Computed values

the learned potential PET-MAD, at its own relaxed structure and not DFT's predicts that Li3IrAs (R3m) has a MLFF-relaxed volume of 13.66 Å³/atom, a formation energy from geometry optimization with a machine learning interatomic potential alone of -0.473 eV per atom and an energy relative to competing phases after MLIP-only relaxation of 186 meV per atom.

r²SCAN predicts that LiMgF3 (P-1) has a V/N of 9.9 Å³/atom.

GGA-PBEsol gives LaRuB4 (Cmmm) a mean linear thermal expansion coefficient at room temperature (full QHA, PBEsol) of 6.2 ppm/K and a fraction of the positive thermal expansion canceled by negative-Grüneisen modes at room temperature (PBEsol) of 0.0 %.

r2SCAN+rVV10 predicts that ScTaS4 (P2/m) has an E_form of -1.53 eV per atom.

HSE gives LiBH3 (C2/m) a theoretical bandgap energy of 6.23 eV.

r²SCAN gives Ir2Pt3Al2P (P-42m) a spin polarization P of the electric current (P < 0 for minority spin) of 0.0 %, a min. plasma freq. over all directions of 2.17 eV, an ω_p (maximum over directions) of 2.53 eV, a resistivity scaling figure of merit ρ_0 × λ of 25.9 10⁻¹⁶ Ω m², a minimum ρλ over the transport axes of 24.6 10⁻¹⁶ Ω m² and a resistivity × electron MFP, worst axis of 28.9 10⁻¹⁶ Ω m².

r2SCAN+rVV10 gives YP12I3 (Cmc21) a crystallographic density D_x of 3.53 g cm⁻³ and a cohesion energy of 3.58 eV per atom.

r²SCAN predicts that Ag2PbBr4 (I4/mmm) (without spin polarization) has a V/N of 29.2 Å³/atom.